{"compound": "GaAu", "system": "film with its surfaces parallel to the (001) planes, thickness ~9 Å, In replacing the outermost Ga atoms", "method": "PBEsol", "remark": "doubtful", "WF [eV]": 4.21}
{"compound": "cubic PtTiSi", "space_group": "F-43m", "system": "(110) facet, 6.3 Å thick", "method": "rev-vdW-DF2", "WF [eV]": 4.32}
{"compound": "trigonal TiWN2", "space_group": "P-3m1", "system": "(10-10) facet, 4.9 Å thick", "method": "PBEsol", "WF [eV]": 4.33}
{"compound": "NiSbS", "space_group": "P213", "system": "(001) surface, 5.9 Å film", "method": "LDA", "WF [eV]": 4.78}
{"compound": "NaCl-type LaTe", "system": "(001) facet, 13.0 Å thick", "method": "RPBE", "WF [eV]": 2.91}
{"compound": "IrCo", "system": "(001) film, about 9 Å thick ({311} on the underlying cubic axes), with Pt for the outermost Ir", "method": "PBE", "WF [eV]": 5.14}
{"compound": "Nb3VS4Se4", "system": "sheet", "method": "RPBE", "remark": "doubtful", "WF [eV]": 5.27}
{"compound": "rhombohedral Sn2SSe", "space_group": "R-3m", "system": "(11-20) facet, 10.5 Å thick", "method": "LDA", "WF [eV]": 4.50}
{"compound": "cubic EuB6", "space_group": "Pm-3m", "system": "(110) facet, 8.8 Å thick", "method": "r2SCAN+rVV10", "WF [eV]": 5.13, "expt.": "EuB6 (Pm-3m): work function = 4.9 eV (thermionic constant term, thermionic emission)"}
{"compound": "L12 Au3Ni", "system": "(111) facet, 6.8 Å thick", "method": "PBEsol", "WF [eV]": 5.37}
{"compound": "trigonal TiHf2C3", "space_group": "P-3m1", "system": "(10-10) facet, 11.1 Å thick", "method": "PBE", "WF [eV]": 3.58}
{"compound": "Ag2LiGe", "system": "film with its surfaces parallel to the (110) planes, thickness ~9 Å, In replacing the outermost Ag atoms", "method": "LDA", "WF [eV]": 3.92}